Calculated properties

r²SCAN+U gives V2NbFrO8 in P-3m1, #164 a highest lattice vibrational frequency of 1029 cm⁻¹, an average phonon frequency of 363 cm⁻¹, a Debye temperature from the mean phonon frequency of 696 K, a largest gap in the phonon spectrum of 195 cm⁻¹, a ZPE of 67.5 meV/atom and a constant-volume specific heat (Cv, 298 K) of 0.415 kJ/(kg K).
r²SCAN+rVV10 gives SnBiBS4 in P2_1, #4 (T = 300 K) a frequency at 50% cumulative lattice thermal conductivity of 27 cm⁻¹ and a frequency at 90% cumulative lattice thermal conductivity of 201 cm⁻¹.
DFT-r2SCAN predicts that GaFeNd3S7 in P6_3, #173 (T = 300 K) has a cubic anharmonicity of the forces at classical thermal amplitudes as a percentage of the harmonic term of 19, a percentage contribution of four-phonon processes to the scattering of heat-carrying phonons of 16 and a 100 × κC/(κP + κC) of 32.
DFT-r2SCAN gives Ga5O8H in P6_3mc, #186 a highest lattice vibrational frequency of 3564 cm⁻¹, an average phonon frequency of 478 cm⁻¹, a Debye temperature from the mean phonon frequency of 918 K, a largest gap in the phonon spectrum of 2735 cm⁻¹, a ZPE of 89.0 meV/atom and a constant-volume specific heat (Cv, 298 K) of 0.515 kJ/(kg K).